Simulation summary

Calculations on the Cs₂P₃(001) [Fmmm]/CsCl(110) [Pm-3m] interface with r²SCAN+rVV10 yield a work of separation of 0.185 J/m², a shortest distance across of 3.37 Å and an interface dipole of -0.295 eV.
Calculations on RbDyO₂(10-11) [R-3m] deposited on ZnSe(110) [F-43m] with r²SCAN+rVV10 with HSE06 band edges (remark: 4f levels left out) yield a valence offset (film less substrate) of -0.650 eV and a conduction offset (film less substrate) of 2.05 eV.